compound, case, method, remark, result
bare Ru(0001), "band of the rock of CH3 bonded to N (mixed with the antisymmetric N-C stretch of CH3 bonded to N; the 3rd highest in wavenumber of 3 such; 6 modes per cell) at the reacting site after the step Ti(NMe2)4 → Ti(NMe2)3* + NMe2*, 1.0 nm² cell", r2SCAN+rVV10, not checked against measurements; the product may have lower forms, "integrated IR absorption intensity per cell, polarised along the surface normal 0.8 km/mol"
α-cristobalite SiO2(101) with 4.9 single silanols per nm², "band of the O-H stretch of OH bonded to Hf (the lower in wavenumber of 2 such; one mode per cell) at the reacting site after the step Hf-O-H* + Ti(OMe)4 → Hf-O-Ti(OMe)3* + MeOH (earlier: HfCl4 binds at O-H and loses Cl as HCl, then H2O replaces the grafted group's Cl with OH, releasing HCl (three times)), 1.6 nm² cell", DFT (PBEsol), not checked against measurements; the product may have lower forms, "integrated IR absorption intensity per cell, polarised along the surface normal 4.3 km/mol"
bare Mo(110), "band of the C-H stretch of CH bonded to two C and three Mo (the lower in wavenumber of 2 such; one mode per cell) at the reacting site after the step Pt(MeCp)Me3 → Pt(MeCp)Me2* + Me*, 1.1 nm² cell", r2SCAN+rVV10, "not checked against measurements; other bonds also changed, which the equation doesn't show; the product may have lower forms", "integrated IR absorption intensity per cell, polarised along the surface normal 0.1 km/mol"
"Ir(111) with 0.25 ML of O in fcc hollows, (2×2)", "band of the rock of CH2 bonded to two C (mixed with the rock of CH3 bonded to C; the lower in wavenumber of 2 such; one mode per cell) at the reacting site after the step Ru(EtCp)2 → C14H17Ru* + H* (Ru(EtCp)2 dissociates at a C-H bond of an ethyl's CH3), slab model with a cell area of 1.0 nm²", rev-vdW-DF2, not checked against measurements; the product may have lower forms, "integrated IR absorption intensity per cell, polarised along the surface normal 0.5 km/mol"
hydroxylated m-HfO₂(001) (7.6 μ-OH per nm²), "band of the O-H stretch of hydrogen-bonded OH bonded to two Hf (the lower in wavenumber of 2 such; one mode per cell) at the reacting site after the step O-H* + (O)2HfCl2* → (O)3HfCl* + HCl (earlier: HfCl4 binds at O-H and loses Cl as HCl, then the grafted group loses Cl as HCl to another O-H; one surface proton had also moved), slab model with a cell area of 1.1 nm²", rev-vdW-DF2, not checked against measurements; the product may have lower forms, "integrated IR absorption intensity per cell, polarised along the surface normal 2.8 km/mol"
bare silicon (001) surface with a 2×1 reconstruction, "band of the antisymmetric stretch of H bonded to Si and Sn (one mode per cell) at the reacting site after the step SnH4(g) → SnH3* + H* (at neighbouring atoms of two dimers in one row (bare Si and bare Ge)), slab model with a cell area of 2.4 nm²", r2SCAN+rVV10, not checked against measurements; the product may have lower forms, "integrated IR absorption intensity per cell, polarised along the surface normal 94 km/mol"
amorphous InGaZnO₄ with a surface OH density of 6.9 nm⁻², "band of the bend of OH bonded to Ga and In (the 2nd highest in wavenumber of 4 such; one mode per cell) at the reacting site before the step O-H* + O-WF5* → (O)2WF4* + HF (earlier: WF6 binds at O-H and loses F as HF), slab model with a cell area of 1.2 nm²", rev-vdW-DF2, "not checked against measurements; one small patch, and a learned potential made the glass", "integrated IR absorption intensity per cell, polarised along the surface normal 1.5 km/mol"
hydroxylated α-Al₂O₃(0001) with a bridging OH density of 15.3 nm⁻², "band of the O-H stretch of weakly hydrogen-bonded OH bonded to two Al (3 modes per cell) at the reacting site after the step O-H* + HfBr4 → O-HfBr3* + HBr, slab model with a cell area of 1.4 nm²", DFT (PBEsol), "not checked against measurements; the product may have lower forms; rough, from few k-points", in-plane IR intensity per cell (x + y) 760 km/mol
β-Si3N4(0001) with 6.0 NH2 and 6.0 NH per nm², "band of the torsion of NH2 bonded to Hf (2 modes per cell) at the reacting site after the step N-H* + N-Hf(NH2)3* → (N)2Hf(NH2)2* + NH3 (earlier: HfCl4 binds at N-H and loses Cl as HCl, then NH3 replaces the grafted group's Cl with NH2, releasing HCl (three times)), 1.5 nm² cell", DFT (PBEsol), "not checked against measurements; the product may have lower forms; less sure, as it couples to atoms that were held; rough, from few k-points", in-plane IR intensity per cell (x + y) 110 km/mol
bare germanium (001) surface with a 2×1 reconstruction, "band of the bend of GeH bonded to three Ge (one mode per cell) at the reacting site after the step SiH2Cl2(g) → SiHCl2* + H* (at the two atoms of one dimer (bare Ge and bare Ge)), slab model with a cell area of 2.6 nm²", DFT (PBEsol), not checked against measurements; the product may have lower forms, "integrated IR absorption intensity per cell, polarised along the surface normal 0.2 km/mol"
Al(111) with no preadsorbed species, "band of the twist of CH2 bonded to C and Ru (mixed with the rock of CH2 bonded to C and Ru; the lower in wavenumber of 2 such; one mode per cell) at the reacting site after the step Ru(dmbd)(CO)3 → Ru(dmbd)(CO)2* + CO* (dmbd = 2,3-dimethylbutadiene), slab model with a cell area of 1.1 nm²", r2SCAN+rVV10, not checked against measurements; the product may have lower forms, "integrated IR absorption intensity per cell, polarised along the surface normal 0.2 km/mol"
AlN(10-10) surface with each top-layer Al capped by one NH₂ and each top-layer N by one H, "band of the bend of NH bonded to Al and Si (one mode per cell) at the reacting site after the step N-H* + SiMe3(NMe2) → N-SiMe3* + HNMe2, slab model with a cell area of 0.9 nm²", DFT (PBEsol), not checked against measurements; the product may have lower forms, "integrated IR absorption intensity per cell, polarised along the surface normal 37 km/mol"